Calculations on the reaction SiCl4(g) → SiCl3* + Cl* (dissociative adsorption) at two bonded surface atoms (bare Ge and bare Ge) on otherwise H-covered Ge(110) (1.36 nm² cell) with r²SCAN+rVV10 yield a Si–Ge distance for the bond formed in the reaction, in the product of 2.42 Å and a Cl–Ge distance for the bond formed in the reaction, in the product of 2.20 Å.

With r²SCAN+rVV10, we obtain for the reaction Si2H6(g) → Si2H5* + H* (dissociative adsorption) at the two atoms of one dimer (bare Ge and bare Ge) on clean Si(001)-(2×1) whose top two atomic layers are Ge (2.36 nm² supercell) a Si–Ge distance for the bond formed in the reaction, in the product of 2.38 Å and a H–Ge distance for the bond formed in the reaction, in the product of 1.54 Å.